Q: What does optB88-vdW//rev-vdW-DF2 give for the RhSi(011) surface reaction cyclo[CH(SiI)CHCHCHCH]* → cyclo[CH(Si)CHCHCHCH]* + I* (MnP-type phase, silicon termination, unit cell with b < a < c) (remark: not checked against measurements)?
A: The energy change of the surface reaction, each species adsorbed on its own is 0.33 eV.

Task: estimate the optB88-vdW//rev-vdW-DF2 result for the reaction Ni(tmeda)Cl* + AlH3Cl* → NiH(tmeda)Cl* + AlH2Cl* on Al/Ni-terminated NiAl(110) (tmeda: tetramethylethylenediamine) (remark: this method puts whole depositions too far uphill).
Answer: energy change of the surface reaction, each species adsorbed on its own -0.25 eV

Task: estimate the HSE06-D3(BJ)//r²SCAN+rVV10 result for the reaction Hf(NMe2)4 → Hf(NMe2)3* + NMe2* (dissociative adsorption) on bare rutile TiO2(110) (1.15 nm² cell) (remark: not checked against measurements; sensitive to the slab's thickness).
Answer: product energy referenced to the separated reactants -3.40 eV and energy change from the separated reactants to the product, at the best site located -4.48 eV

Task: estimate the rev-vdW-DF2 result for the elementary step CH3CHCHC(CH3)O* + * → CH3CCHC(CH3)O* + H* on RuAl(100) with Al termination (remark: not checked against measurements).
Answer: energy change of the surface reaction, each species adsorbed on its own 0.92 eV

Task: estimate the optB88-vdW//rev-vdW-DF2 result for the reaction SiF3I* → SiF3* + I* on Si/Ti-terminated C54-TiSi2(131) (axes a < b < c) (remark: not checked against measurements).
Answer: energy change of the surface reaction, each species adsorbed on its own -1.87 eV

Q: What does rev-vdW-DF2 give for the CHC + O → C2 + OH reaction with all species adsorbed on Rh(211) (remark: not checked against measurements)?
A: The energy change of the surface reaction, each species adsorbed on its own is 0.28 eV.

Task: estimate the r²SCAN+rVV10//rev-vdW-DF2 result for the reaction MoCl4* + BH2* → MoCl3* + BH2Cl* on Mo(110) (remark: this method puts whole depositions too far uphill).
Answer: energy change of the surface reaction, each species adsorbed on its own 1.30 eV

Task: estimate the ωB97M-V//r²SCAN+rVV10 result for the reaction [C4H11O2Si]* + Ru(tmm)(CO)3 → [C4H11O2Si]Ru(tmm)(CO)2* + CO (Ru(tmm)(CO)3 = tricarbonyl(trimethylenemethane)ruthenium) at a full inhibitor layer of butyltrihydroxysilane (bound by Si(nBu)(OH)3 + H* → SiC4H11O2* + H2O; 2.8 per nm²) on a-SiO2 with an OH site density of 4.1 sites/nm² (1.45 nm² cell) (remark: not checked against measurements; one patch of a glass that a learned potential made; the slab has a lower form).
Answer: ΔE_rxn (separated reactants → adsorbed products) 0.33 eV